First-principles data

| Formula | Case | Theory | Remark | Result |
|---|---|---|---|---|
| amorphous HfO2 with 6.7 OH/nm² | reaction [C4H4N]* + HfCp(NMe2)3 → NMe2* + [C4H4N]Hf(C5H5)(NMe2)2 (HfCp(NMe2)3 = (cyclopentadienyl)tris(dimethylamido)hafnium) at a full inhibitor layer of pyrrole (bound by pyrrole + OH* → C4H4N* + H2O; 3.3 per nm²), less one molecule per cell,, in-plane cell area 1.19 nm², pressure of the gas 10 Pa | transition-state theory on HSE06-D3(BJ)//r2SCAN+rVV10 | not checked against measurements; one patch of a glass that a learned potential made; with estimated vibrations | Arrhenius activation energy for desorption of the gaseous product at 250 °C 1.30 eV; log10 of the rate coefficient for desorption of the gaseous product in s⁻¹ at 250 °C 7.8 |
| amorphous SiO2 with 4.1 OH/nm² | reaction O-H* + HfCl4 → O-HfCl3* + HCl at a full inhibitor layer of trimethoxy(propyl)silane (bound by Si(nPr)(OMe)3 + H* → SiC5H13O2* + CH4O; 2.8 per nm²), in-plane cell area 1.45 nm², pressure of the gas 10 Pa | transition-state theory on HSE06-D3(BJ)//r2SCAN+rVV10 | not checked against measurements; one patch of a glass that a learned potential made; the separated products may be too high; the slab has a lower form; with estimated vibrations | Arrhenius activation energy for desorption of the gaseous product at 250 °C 0.51 eV; log10 of the rate coefficient for desorption of the gaseous product in s⁻¹ at 250 °C 10.7 |
| amorphous Al2O3 with 7.2 OH/nm² | reaction O-H* + Si3H8 → O-SiH(SiH3)2* + H2, in-plane cell area 1.11 nm², pressure of the gas 10 Pa | transition-state theory on HSE06-D3(BJ)//r2SCAN+rVV10 | not checked against measurements; one patch of a glass that a learned potential made; other bonds change too; the slab has a lower form | Arrhenius activation energy for desorption of the gaseous product at 250 °C 0.04 eV; log10 of the rate coefficient for desorption of the gaseous product in s⁻¹ at 250 °C 12.9 |
| amorphous Si3N4 with 4.3 NH2 and 4.3 NH per nm² | reaction Ru(tmm)(CO)3 → Ru(tmm)(CO)2* + CO (Ru(tmm)(CO)3 = tricarbonyl(trimethylenemethane)ruthenium), 1.16 nm² cell, gas at 10 Pa | transition-state theory on r2SCAN+rVV10 | not checked against measurements; its edge-sharing tetrahedra may be unusually reactive; one patch of a glass that a learned potential made; the slab has a lower form | Arrhenius activation energy for desorption of the gaseous product at 250 °C 0.13 eV; log10 of the pre-exponential factor for product desorption in s⁻¹ at 250 °C 14.2; log10 of the rate coefficient for desorption of the gaseous product in s⁻¹ at 250 °C 12.9 |